Computed values

compound  symmetry  theory  result
Sr5O(PO4)3  P6_3/m, No. 176  r²SCAN  formation energy from the elements -3.1 eV per atom
Rb2MgH3F  Immm  r2SCAN shifted to the HSE06 gap  threshold energy for direct absorption of 1 per micrometer 4.76 eV; calculated blueshift of the absorption onset from the bandgap 0.34 eV; threshold energy for direct absorption of 10 per micrometer 5.11 eV; α_dir(589 nm) 0.00 per μm; maximum theoretical PV efficiency for a 0.5-micrometer-thick absorber (direct absorption only) 0.0 %